DFT results

cubic Mg6TiO8 [Fm-3m], +2% uniaxial strain parallel to [001]; CAM-B3LYP; atomic volume: 10.0 Å3/atom
scheelite-type BaWO4 [I41/a], -3.6% uniaxial strain along [001]; evGW0@r2SCAN; calculated minimum vertical band gap: 7.543 eV
PbSnMgTe3 [Imm2], +3% biaxial strain in the (100) plane, other dimensions held; SCAN0; calculated E_gap: 1.18 eV
rhombohedral BaScB2O6 [R-3]; SevenNet-0 (machine-learned potential) (remark: without LO-TO splitting); highest optical phonon frequency at Γ: 1070 cm-1
tetragonal CaCoNiSi2 [I-4]; PBEsol+SOC; average DOS within approximately ±0.4 eV of the Fermi level: 0.617 states/eV per atom; largest single-site spin moment (m_max): 0.347 μ_B; maximum magnitude of the site-projected orbital moment: 0.023 μ_B
trigonal W2MoSe4Te2 [P3m1], -0.75% biaxial strain parallel to (0001); r2SCAN+D3(BJ); average electron effective mass: 0.49 m_0
tetragonal BeOsSi [I4mm]; DFT (PBEsol); elastic Debye temperature θD: 623.1 K
FePd5Sb [P4/mmm], -0.75% uniaxial strain along [110]; HSE06 hybrid DFT; average DOS within approximately ±0.4 eV of the Fermi level: 0.202 states/eV per atom; largest single-site spin moment (m_max): 3.938 μ_B